Computed values

Ta3Ir4Al2Sb3 (P-43m) by DD-RSH-CAM with spin-orbit coupling → computed energy by which the lowest direct gap exceeds the band gap with the DD-RSH-CAM functional 0.02 eV
orthorhombic NaScSnO4 (Pmc21, #26) by r²SCAN → formation energy -2.6 eV per atom